Task: estimate the DFT-LDA result for the Ir-Ni-Cu compound IrNiCu (space group I4mm).
Answer: density of states N(E) averaged over approximately EF ± 0.2 eV 1.320 states/eV per atom and mean carrier speed at the Fermi energy 2.601 10⁵ m/s

Task: estimate the r2SCAN meta-GGA result for Nb4CSb2P (space group P-3m1) (on the lattice of Zr4CSb2P).
Answer: density of states N(E) averaged over approximately EF ± 0.2 eV 0.498 states/eV per atom

Q: What does DFT (PBEsol) give for the Sr-Sc-Zn compound SrSc3Zn2 (space group P4/mmm)?
A: The density of states N(E) averaged over approximately EF ± 0.2 eV is 1.356 states/eV per atom, the directionally averaged bare plasma frequency is 2.783 eV, the free-carrier plasma energy in the ab plane is 3.057 eV, the mean ρ0 × λ over crystal directions is 14.83 10⁻¹⁶ Ω m², the in-plane ρ0 × λ (⊥ c) is 11.98 10⁻¹⁶ Ω m² and the ρ × λ parallel to the c axis is 28.33 10⁻¹⁶ Ω m².

Q: What does LDA (VWN) give for InGeS (space group P4/nmm)?
A: The density of states N(E) averaged over approximately EF ± 0.2 eV is 0.354 states/eV per atom.

Q: What does HSE06 hybrid DFT give for Ir2C (space group Pnnm)?
A: The density of states N(E) averaged over approximately EF ± 0.2 eV is 0.363 states/eV per atom.

Q: What does r2SCAN+SOC give for YTaAs (yttrium tantalum arsenide) (space group I4/mmm)?
A: The density of states N(E) averaged over approximately EF ± 0.2 eV is 0.579 states/eV per atom.

Q: What does HSE06 hybrid DFT give for the Ca-Ti-Ga compound CaTiGa (space group P4/nmm) (at the lattice parameters of CaScGa)?
A: The density of states N(E) averaged over approximately EF ± 0.2 eV is 0.377 states/eV per atom.

Task: estimate the SCAN+rVV10 result for BaAuInGe2 (barium gold indium germanide) (space group I-4m2) (at the lattice parameters of BaAuAgGe2).
Answer: density of states N(E) averaged over approximately EF ± 0.2 eV 0.215 states/eV per atom